{"compound": "tetragonal Ti4Fe4Si7", "space_group": "I4/mmm", "method": "r²SCAN", "nearest-neighbour Fe–Si distance [angstrom]": 2.31, "minimum Si–Si interatomic distance [angstrom]": 2.37, "nearest-neighbour Ti–Si distance [angstrom]": 2.60}